Simulation summary

Al5Ga2N7 (space group Imm2) was studied in DFT (PBEsol), where its B0 equals 197 GPa.
The neutral point defect V(Zn) in ZnLiRbSe2 (space group I-4m2) (25-atom cell, from the pure elements) was studied in mBEEF (remark: doubtful: it includes the strain energy of another functional's geometry), where its energy of formation equals 3.63 eV.
Within r2SCAN meta-GGA, GaCu3Cd2 (space group P63/mmc) is found to have an atomic volume of 14.8 Å^3/atom.
Within rev-vdW-DF2, the point defect Lu(Nb) in β-Nb2C (1 in 18) is found to have a mean density of states in a window of roughly ±0.4 eV centred on EF of 0.566 states/eV per atom.
Within r2SCAN+D3(BJ), Br substituting for Te in CdHg2Se2Te (space group Cm) (1 in 6) (remark: doubtful) is found to have a substitution energy of -0.32 eV.
Within DFT (PBEsol), the (001) face of InIrO4 (space group P21/c) (7.8 Å film) is found to have a theoretical band gap of 0.00 eV.
Within HSE06 hybrid DFT, the (110) face of In3Pt2Y2 (space group C2/m) (11.9 Å film) is found to have a mean density of states in a window of roughly ±0.2 eV centred on EF of 0.525 states/eV per atom.
Ge substituting for As (site 3 of 4) in In2AlPAs2 (space group P3m1) (1 in 16) was studied in DFT (PBEsol) (remark: doubtful: the moment doesn't fit the electron count, so bands are partly filled on this k-mesh), where its theoretical highest occupied to lowest unoccupied eigenvalue gap equals 0.000 eV.